First-principles data

Sb2AsSe2 [C2/m], calculated at 600 K by r2SCAN+rVV10 → κ_L along a 0.40 W m-1 K-1, lattice thermal conductivity along [010] 1.7 W m-1 K-1, LTC along the c-axis 0.54 W m-1 K-1
yttrium germanide (YGe2) [Cmmm] by r²SCAN → T_c using a Morel–Anderson pseudopotential μ* of 0.10 2.3 K, T_c using a Morel–Anderson pseudopotential μ* of 0.16 0.98 K
BaPt2Al5 [Immm] by r²SCAN → ħω_ph at 50% of cumulative ρ(77 K) 6.5 meV
potassium tin arsenide (KSnAs) [P6_3mc] by r2SCAN and r2SCAN+rVV10 → low-frequency dielectric constant 11.1